Calculated properties

amorphous In-Ga oxide (In:Ga = 1:1), Ga atom (bonded to 6 O; 3.62 Å from the defect) at interstitial H (charge -1; as H on metal; nearest metals In at 1.8 Å, In at 2.1 Å, Ga at 2.7 Å, In at 3.2 Å and Ga at 3.4 Å) by r²SCAN (remark: not checked against measurements; a learned potential made the glass; usually not the lowest form at this charge; includes a lasting rearrangement of the glass; without the cell's charged background, about 0.2 eV higher per unit of positive charge; with the core hole its sign may differ) => initial-state Ga 1s core-level shift (CLS) from the mean Ga binding energy in the defect-free film -0.05 eV, initial-state Ga 1s core-level binding energy shift relative to the same atom in the defect-free structure 0.22 eV
amorphous gallium zinc oxide with an atomic Ga:Zn ratio of 5:1, Ga atom (bonded to 5 O; 3.88 Å from the defect) at an O vacancy (charge +2; the missing O was bonded to 3 Ga; nearest metals Ga at 1.8 Å, Ga at 2.0 Å, Ga at 2.4 Å, Ga at 3.2 Å and Ga at 3.2 Å) by r²SCAN (remark: not checked against measurements; a learned potential made the glass; without the cell's charged background, about 0.2 eV higher per unit of positive charge; with the core hole its sign may differ) => initial-state Ga 1s core-level shift (CLS) from the mean Ga binding energy in the defect-free film -0.07 eV, initial-state Ga 1s core-level binding energy shift relative to the same atom in the defect-free structure 0.12 eV
amorphous In-Ga-Zn oxide (In:Ga:Zn = 1:4:1), Ga atom (with a share of the trapped electrons; neighbours O at 1.86, 1.94 and 2.00 Å; nearest metal Ga at 2.49 Å; 2.25 Å from the defect) at an O vacancy (charge 0; the missing O was bonded to 3 Ga; nearest metals Ga at 2.2 Å, Ga at 2.3 Å, Ga at 2.3 Å, Zn at 2.8 Å and Ga at 3.1 Å) by r²SCAN (remark: not checked against measurements; a learned potential made the glass; includes a lasting rearrangement of the glass; with the core hole its sign may differ) => initial-state Ga 1s core-level shift (CLS) from the mean Ga binding energy in the defect-free film 0.10 eV, initial-state Ga 1s core-level binding energy shift relative to the same atom in the defect-free structure 0.32 eV
am-Ga2O3, Ga atom (bonded to 4 O and 1 H; to 4 O without the defect; 1.70 Å from the defect) at an O vacancy holding one H (charge +1; as H on metal; the missing O was bonded to 3 Ga; nearest metals Ga at 1.7 Å, Ga at 2.1 Å, Ga at 2.3 Å, Ga at 3.3 Å and Ga at 3.3 Å) by r²SCAN (remark: not checked against measurements; a learned potential made the glass; without the cell's charged background, about 0.2 eV higher per unit of positive charge; with the core hole its sign may differ) => initial-state Ga 1s core-level shift (CLS) from the mean Ga binding energy in the defect-free film 0.13 eV, initial-state Ga 1s core-level binding energy shift relative to the same atom in the defect-free structure -0.13 eV
amorphous gallium zinc oxide with an atomic Ga:Zn ratio of 1:1, Ga atom (bonded to 4 O; 3.79 Å from the defect) at interstitial H (charge +1; as a hydroxyl; nearest metals Zn at 2.5 Å, Ga at 2.5 Å, Ga at 2.5 Å, Ga at 2.6 Å and Zn at 2.8 Å) by r²SCAN (remark: not checked against measurements; a learned potential made the glass; includes a lasting rearrangement of the glass; without the cell's charged background, about 0.2 eV higher per unit of positive charge; with the core hole its sign may differ) => initial-state Ga 1s core-level shift (CLS) from the mean Ga binding energy in the defect-free film 0.16 eV, initial-state Ga 1s core-level binding energy shift relative to the same atom in the defect-free structure -0.01 eV